Formula	Space group	System	Functional	Remark	H-O bond distance at the defect site [Å]	H···O distance from the defect H atom to the nearest acceptor it points toward [Å]	O-O bond distance at the defect site [Å]	Total spin moment m_spin [μB]
α-quartz silicon(IV) oxide	P3₂21, No. 154	H interstitial complexed with a vacant Si site, charge state +1, C1 symmetry	r2SCAN	further local modes may be missing; may depend on the cell's size and k-points	0.961	2.122	1.207	2